First-principles data

With DFT (r2SCAN), we obtain for oxygen vacancy near the a-Al2O3/a-In3GaZn2O8 interface (6.6 Å into the amorphous In3GaZn2O8 from interface 2, total charge 0, reaction: the O vacancy + H2 → 2 H on its cations) (remark: one path at one site in one model; the H2 is bound to the site; an end point may not be fully relaxed; not checked against measurements) an energy of the final state relative to the neutral site alone and H2 in the gas of 0.62 eV.
Calculations on oxygen vacancy near the a-Al2O3/a-InGaZn4O7 interface (5.2 Å into the amorphous Al2O3 from interface 1, total charge 0, reaction: the O vacancy + H2 → 2 H on its cations) with HISS (remark: one path at one site in one model; may include a change elsewhere in the stack; not checked against measurements) yield an energy of the final state relative to the neutral site alone and H2 in the gas of -1.22 eV.